Calculated properties

Q: What does rev-vdW-DF2//r2SCAN+rVV10 give for SF6 adsorbed on fluorinated rutile TiO2(110), with 5.2 terminal F and 5.2 bridging F per nm² (coverage 0.87 per nm², intact) (remark: not checked against measurements; depends on the slab's thickness; the surface is metastable, as it has a lower form)?
A: The adsorption energy, defined as E(adsorbate/surface) − E(surface) − E(free adsorbate) is -0.17 eV.

Q: What does RPBE-D3//r2SCAN+rVV10 give for tricarbonyl(1,3-cyclohexadiene)ruthenium adsorbed on Si(100)-(2×1), with one Cl on each dimer atom (coverage 0.85 per nm², intact) (remark: not checked against measurements)?
A: The adsorption energy, defined as E(adsorbate/surface) − E(surface) − E(free adsorbate) is -0.43 eV.

Q: What does rev-vdW-DF2 give for NH3* on Co/Si-terminated CoSi2(110) (remark: this method missed its lab check)?
A: The energy of adsorption (negative = exothermic) is -1.03 eV.

Q: What does ωB97M-V//r2SCAN+rVV10 give for PH3 on the diamond (100) (2×1) reconstructed surface with each dimer atom capped by one H (coverage 0.99 per nm², intact) (remark: not checked against measurements)?
A: The adsorption energy, defined as E(adsorbate/surface) − E(surface) − E(free adsorbate) is -0.19 eV.

Q: What does vdW-DF2 give for CO on an otherwise clean Ir(111) surface (coverage 0.98 per nm², intact) (remark: the same calculation in r2SCAN+rVV10 missed its lab check)?
A: The adsorption energy, defined as E(adsorbate/surface) − E(surface) − E(free adsorbate) is -1.65 eV.

Q: What does r2SCAN+rVV10 give for SiMe2(NMe2)2 adsorbed on α-cristobalite SiO2(101) with 4.9 Si-CH3 per nm² (coverage 0.61 per nm², intact) (remark: not checked against measurements)?
A: The adsorption energy, defined as E(adsorbate/surface) − E(surface) − E(free adsorbate) is -0.49 eV.

Task: estimate the rev-vdW-DF2 result for CH2NH adsorbed on Si-terminated tetragonal WSi2(112) (remark: this method missed its lab check).
Answer: energy of adsorption (negative = exothermic) -1.84 eV and ΔE_form with CH4, NH3 and H2 gases as the energy reference 0.57 eV

Task: estimate the vdW-DF2 result for HCl on a (2×2)-O overlayer at hcp hollows on Ru(0001), θ_O = 1/4 ML (coverage 0.99 per nm², intact) (remark: not checked against measurements; at best metastable, as a reacted form is lower in r2SCAN+rVV10).
Answer: adsorption energy, defined as E(adsorbate/surface) − E(surface) − E(free adsorbate) -0.40 eV

Task: estimate the rev-vdW-DF2//r2SCAN+rVV10 result for thiophene adsorbed on hydroxylated monoclinic HfO2(-111), with 2.3 terminal OH and 2.3 bridging OH per nm² (coverage 0.76 per nm², intact) (remark: not checked against measurements).
Answer: adsorption energy, defined as E(adsorbate/surface) − E(surface) − E(free adsorbate) -0.70 eV

Q: What does r2SCAN+rVV10 give for Ru(EtCp)2 adsorbed on bare α-MoO3(010) (coverage 0.77 per nm², intact) (remark: not checked against measurements; the gap nearly closes, so it's sensitive to the cell and method)?
A: The adsorption energy, defined as E(adsorbate/surface) − E(surface) − E(free adsorbate) is -1.11 eV.

Q: What does r2SCAN+rVV10 give for atomic O adsorbed on bare Ti(0001) (coverage 0.84 per nm²) (remark: this method missed its lab check; the slab's magnetism is unchecked; the slab's magnetism is probably much exaggerated)?
A: The adsorption energy, defined as E(adsorbate/surface) − E(surface) − E(free adsorbate) is -8.89 eV and the adsorption energy referenced to half a gas-phase O2 molecule is -6.06 eV.

Q: What does rev-vdW-DF2 give for SiH3CH2CHCH2* on Ni/Si-terminated NiSi(111) (remark: this method missed its lab check; some starts fell apart, so it may be short-lived)?
A: The energy of adsorption (negative = exothermic) is -1.73 eV and the ΔE_form with CH4, SiH4 and H2 gases as the energy reference is 1.31 eV.

Q: What does rev-vdW-DF2 give for CO2 adsorbed on bare Rh(111) (coverage 1.01 per nm², intact) (remark: the same calculation in r2SCAN+rVV10 missed its lab check)?
A: The adsorption energy, defined as E(adsorbate/surface) − E(surface) − E(free adsorbate) is -0.16 eV.

Task: estimate the r2SCAN+rVV10//rev-vdW-DF2 result for CH3CH(CH3)OH adsorbed on Al-terminated γ-TiAl(110) (remark: the same calculation in rev-vdW-DF2 missed its lab check; the slab's lower magnetic state isn't used).
Answer: energy of adsorption (negative = exothermic) -0.94 eV and ΔE_form with CH4, H2O and H2 gases as the energy reference 1.44 eV

Q: What does RPBE//rev-vdW-DF2 give for Ru(dmbd)(CO)3 adsorbed on Al-terminated RuAl(100) precovered with 4.3 C2H5 per nm² (1.61 nm² cell, dmbd: 2,3-dimethylbutadiene) (remark: the same calculation in rev-vdW-DF2 missed its lab check on clean surfaces)?
A: The energy of adsorption (negative = exothermic) is 0.40 eV.

Q: What does rev-vdW-DF2 give for C2H2 adsorbed on the clean NiAl(110) surface (coverage 1.08 per nm², intact) (remark: the same calculation in r2SCAN+rVV10 missed its lab check)?
A: The adsorption energy, defined as E(adsorbate/surface) − E(surface) − E(free adsorbate) is -2.15 eV.

Task: estimate the rev-vdW-DF2//r2SCAN+rVV10 result for 2-butyne adsorbed on hydroxylated α-Al2O3(0001), with 15.3 bridging OH per nm² (coverage 0.73 per nm², intact) (remark: not checked against measurements).
Answer: adsorption energy, defined as E(adsorbate/surface) − E(surface) − E(free adsorbate) -0.49 eV

Task: estimate the optB88-vdW//rev-vdW-DF2 result for SiCl3CH3/Mo(110) (remark: the same calculation in rev-vdW-DF2 missed its lab check).
Answer: energy of adsorption (negative = exothermic) -0.76 eV and formation energy relative to CH4(g), SiH4(g), HCl(g) and H2(g) -3.22 eV

Task: estimate the RPBE//rev-vdW-DF2 result for adsorbed SiH2F2 on the Ni-terminated (100) surface of δ-Ni2Si (axis convention b < a < c) (remark: the same calculation in rev-vdW-DF2 missed its lab check).
Answer: energy of adsorption (negative = exothermic) -1.15 eV and ΔE_form with HF, SiH4 and H2 gases as the energy reference -3.37 eV

Q: What does r2SCAN+rVV10 give for ZnEt2 adsorbed on bare monoclinic ZrO2(-111) (coverage 0.75 per nm², intact) (remark: not checked against measurements)?
A: The adsorption energy, defined as E(adsorbate/surface) − E(surface) − E(free adsorbate) is -1.59 eV.

Q: What does HSE06-D3//r2SCAN+rVV10 give for Ta(NtBu)(NEt2)3 adsorbed on amorphous InGaZnO4 with 6.9 OH per nm² (coverage 0.43 per nm², intact) (remark: not checked against measurements; one small patch, and a learned potential made the glass; the surface is metastable, as it has a lower form; a bond of the surface opens)?
A: The adsorption energy, defined as E(adsorbate/surface) − E(surface) − E(free adsorbate) is -1.57 eV.

Q: What does RPBE-D3//r2SCAN+rVV10 give for CH2 adsorbed on bare Ge(100), with buckled dimers (p(2×2)) (coverage 0.78 per nm², intact) (remark: the same calculation in r2SCAN+rVV10 missed its lab check; at best metastable, as a reacted form is lower in r2SCAN+rVV10)?
A: The adsorption energy, defined as E(adsorbate/surface) − E(surface) − E(free adsorbate) is -3.61 eV.

Q: What does rev-vdW-DF2 give for CH3 on Co/Si-terminated CoSi(100) with 7.7 preadsorbed O atoms/nm² (1.17 nm² cell) (remark: this method missed its lab check on clean surfaces; the surface itself rearranges; the layer rearranges into a lower form than its reference; the layer has a lower arrangement that the search missed)?
A: The energy of adsorption (negative = exothermic) is -2.66 eV and the adsorption energy relative to that on the clean surface (positive = destabilized) is -0.36 eV.

Q: What does rev-vdW-DF2//r2SCAN+rVV10 give for HCOOH adsorbed on a free monolayer of MoS2 (coverage 0.72 per nm², intact) (remark: not checked against measurements)?
A: The adsorption energy, defined as E(adsorbate/surface) − E(surface) − E(free adsorbate) is -0.22 eV.